First-principles data

We ran r2SCAN on Fe7Os (Im-3m) and found that its net magnetization is 2.44 Bohr magnetons per atom. When titanium diantimonide (TiSb2) (I4/mcm, tetragonal) is calculated with r2SCAN, the net magnetization is 0.00 Bohr magnetons per atom. We ran r²SCAN+rVV10 on carbon monoxide (CO) (Pnma, orthorhombic) and found that its net magnetization is 0.00 Bohr magnetons per atom. We ran r²SCAN+rVV10 on dibismuth tritelluride (Bi2Te3) (C2/m, monoclinic) and found that its net magnetization is 0.00 Bohr magnetons per atom. We ran r2SCAN on intermetallic Ni5Pt6Sn (Immm, orthorhombic) and found that its net magnetization is 0.48 Bohr magnetons per atom. We ran r²SCAN0 on the barium aluminum oxide Ba3AlO5 (P4/mbm, tetragonal) and found that its net magnetization is 0.11 Bohr magnetons per atom. When monoclinic digallium trisulfide is calculated with r2SCAN, the net magnetization is 0.00 Bohr magnetons per atom. We ran r2SCAN on intermetallic Th5NiBi3 (P63/mcm, hexagonal) and found that its net magnetization is 0.00 Bohr magnetons per atom. We ran r²SCAN+rVV10 on intermetallic Y2InAl2 (P4/mbm, tetragonal) and found that its net magnetization is 0.00 Bohr magnetons per atom. We ran r2SCAN on the bismuth indium telluride BiInTe (P21/m, monoclinic) and found that its net magnetization is 0.00 Bohr magnetons per atom. We ran HSEsol on Mg11Cd4ZnTe16 (I-42m) and found that its net magnetization is 0.00 Bohr magnetons per atom. When the lithium silver germanide Li2Ag2Ge (R-3m, rhombohedral) is calculated with r2SCAN, the net magnetization is 0.00 Bohr magnetons per atom. We ran r²SCAN+rVV10 on intermetallic HfNi3 (Pmmn, orthorhombic) and found that its net magnetization is 0.00 Bohr magnetons per atom. When Mg3CdSe4 (C2/m) is calculated with r²SCAN+rVV10, the net magnetization is 0.00 Bohr magnetons per atom. We ran r2SCAN on intermetallic LaRh2Al3 (P6/mmm, hexagonal) (remark: the magnetic order is undecided) and found that its net magnetization is 0.09 Bohr magnetons per atom. We ran r2SCAN on intermetallic ErPt7 (Fm-3m, cubic) (remark: 4f moments left out) and found that its net magnetization is 0.00 Bohr magnetons per atom. When ZnTiNb2O8 (C2/c) is calculated with r2SCAN, the net magnetization is 0.00 Bohr magnetons per atom. When barium hexaselenodiphosphate(IV) (Ba2P2Se6) (P21/c, monoclinic) is calculated with r2SCAN, the net magnetization is 0.00 Bohr magnetons per atom. We ran r2SCAN on dichromium carbide (Cr2C) (Pnnm, orthorhombic) and found that its net magnetization is 0.00 Bohr magnetons per atom. When intermetallic NdPt3Cu2 (P6/mmm, hexagonal) is calculated with r2SCAN (remark: 4f moments left out), the net magnetization is 0.00 Bohr magnetons per atom. We ran HSE06+D3 on the magnesium beryllium selenide Mg3BeSe4 (I-42m, tetragonal) and found that its net magnetization is 0.00 Bohr magnetons per atom. When the calcium tin telluride Ca3SnTe4 (Cmmm, orthorhombic) is calculated with r²SCAN+rVV10, the net magnetization is 0.00 Bohr magnetons per atom. When SnZn8Cd7Se8S8 (P1, triclinic) is calculated with r2SCAN, the net magnetization is 0.00 Bohr magnetons per atom. When the barium zirconium tungsten oxide Ba24Zr5WO36 (P-3, trigonal) is calculated with HSEsol (remark: the magnetic order is undecided), the net magnetization is 0.03 Bohr magnetons per atom.